DFT results

Fe10OF19 (space group P1, triclinic), 57Fe Mössbauer effect | DFT (r2SCAN) | ⟨δ⟩ relative to α-Fe 1.18 mm/s
C16H10Fe2N2O5S (space group P-1, triclinic), 57Fe Mössbauer effect | r2SCAN+rVV10 | ⟨δ⟩ relative to α-Fe -0.18 mm/s